First-principles data

bilayer of GaSe-type Ga2SSe (S-Ga-Ga-Se from the bottom) on SnS2 in AbC CaaC stacking, registry given bottom first, anions in caps, strained to a shared lattice constant a; HSE06-D3(BJ) on r²SCAN+rVV10 geometries (remark: not checked against measurements; sensitive to the layer spacing, which this method didn't relax); energy relative to AbC AbbA stacking: 104.47 meV per unit cell
bilayer of GaSe-type Ga2SSe (Se-Ga-Ga-S from the bottom) on HfS2 with its upper layer shifted 5/6 of the cell's long diagonal from AbC CaaC stacking, sites lettered bottom to top, anions in capitals, strained to a common lattice, AbC AbbA at 1/3; r²SCAN+rVV10 (remark: not checked against measurements); energy relative to AbC AbbA stacking: 42.52 meV per unit cell; vertical distance between the nearest atomic planes of adjacent layers: 3.513 angstrom; electrostatic potential of the top vacuum region relative to the bottom one: -144.4 mV
bilayer of GaSe-type Ga2SeTe (Se-Ga-Ga-Te from the bottom) on ZrSe2 with its upper layer shifted 7/12 of the cell's long diagonal from AbC CaaC stacking, sites lettered bottom to top, anions in capitals, strained to a common lattice, AbC AbbA at 1/3; r²SCAN+rVV10 (remark: not checked against measurements); energy relative to AbC AbbA stacking: 22.27 meV per unit cell; vertical distance between the nearest atomic planes of adjacent layers: 3.299 angstrom; electrostatic potential of the top vacuum region relative to the bottom one: 369.6 mV
bilayer of GaSe-type Ga2SeTe (Se-Ga-Ga-Te from the bottom) on SnSe2 in AbC BccB stacking, registry given bottom first, anions in caps, strained to a shared lattice constant a; HSE06-D3(BJ) on r²SCAN+rVV10 geometries (remark: not checked against measurements; sensitive to the layer spacing, which this method didn't relax); energy relative to AbC AbbA stacking: 12.18 meV per unit cell